At the DFT-PBEsol level, Ba2CaTi3O9 (barium calcium titanium oxide) in Amm2, no. 38 (-0.75% isotropic strain within the (001) plane) shows a CBM effective mass of 0.75 m_0.
At the DFT-PBE level, ScInAl2N4 (scandium indium aluminum nitride) in Pm, no. 6 (+1.2% [010] uniaxial strain) shows a CBM effective mass of 0.25 m_0.
At the MS2 level, CdZnTe2 in P-4m2 (+1.6% uniaxial strain along [001], other dimensions held) shows a CBM effective mass of 0.09 m_0.
According to DFT-PBEsol, NaLiY2S4 in P1 (P1 order) (remark: doubtful: it relaxed to a cell whose proportions differ from the given one's by over 8%) has a CBM effective mass of 0.45 m_0.
According to DFT-PBEsol, Pb2ZrTiO6 in Amm2 has a CBM effective mass of 0.85 m_0.
At the DFT-PBEsol level, LiAu3O2 (lithium gold oxide) in R-3m, no. 166 shows a CBM effective mass of 0.78 m_0.
According to optB86b-vdW, K2Li8TaNbO10 in P1, no. 1 (+1.6% isotropic strain within the (010) plane) (remark: doubtful) has a CBM effective mass of 5.19 m_0.
At the DFT (LDA) level, β-InSe in P63/mmc (-3% biaxial strain in the (0001) plane) shows a CBM effective mass of 0.09 m_0. In the lab, unstrained InSe (phase not stated) shows an electron mass of 0.143 m_e.
At the DFT-r2SCAN level, Na3F2Cl in C2/c, no. 15 shows a CBM effective mass of 0.50 m_0.
According to PBEsol+D3(BJ), Al4PAs3 in Pmm2, no. 25 has a CBM effective mass of 0.29 m_0.
At the DFT-PBEsol level, LaScNb2O8 (lanthanum scandium niobium oxide) in I-4, no. 82 (remark: doubtful) shows a CBM effective mass of 4.33 m_0.
According to GLLB-SC, In3GaN4 (indium gallium nitride) in C2/m, no. 12 has a CBM effective mass of 0.10 m_0.
According to PBE+D3(BJ), Al2TeSe in R3m, no. 160 has a CBM effective mass of 0.37 m_0.
According to rev-vdW-DF2, Hg2WO4 (mercury tungsten oxide) in C2/c, no. 15 has a CBM effective mass of 0.55 m_0.
At the GFN1-xTB (tight binding) level, HfTi3O8 (hafnium titanium oxide) in C2/m, no. 12 (-2% isotropic strain within the (100) plane) (remark: doubtful: the result may have an error that comes from the set-up or the analysis) shows a CBM effective mass of 1.41 m_0.
According to DFT-r2SCAN, Sc4InN5 (scandium indium nitride) in R-3m, no. 166 (+3% isotropic strain within the (0001) plane) has a CBM effective mass of 0.44 m_0.
According to DFT (LDA), Sr2AlNbO6 (strontium aluminum niobium oxide) in P4/mmm, no. 123 has a CBM effective mass of 0.39 m_0.
According to r2SCAN+D3(BJ), W4S3Se5 in P3m1, no. 156 (+1% isotropic strain within the (0001) plane) has a CBM effective mass of 0.40 m_0.
According to DFT-PBE, GaAlO3 in R3 (+0.75% biaxial strain in the (0001) plane) has a CBM effective mass of 0.31 m_0.
At the DFT-PBEsol level, Al7Te10 (aluminum telluride) in R32, no. 155 (-1% isotropic strain within the (10-10) plane) (remark: doubtful: the k-points may have missed a band edge, or a crossing of bands) shows a CBM effective mass of 0.70 m_0.
At the PBE+D3 level, SiO2 in Cc, no. 9 (-1.5% [100] uniaxial strain) shows a CBM effective mass of 0.81 m_0. Experimentally, SiO2 (amorphous) has an electron mass of 0.5 m_e (film, tunnelling effective mass, thermally grown thin oxide, Fowler-Nordheim tunnelling).
According to DFT-r2SCAN, rock-salt LiBr in Fm-3m (at 1.5 GPa) has a CBM effective mass of 0.37 m_0.
According to DFT (LDA), a sheet of SnGeSb4Te8 has a CBM effective mass of 0.10 m_0.
At the SCAN level, SrCaHf2O6 in Fm-3m shows a CBM effective mass of 0.49 m_0.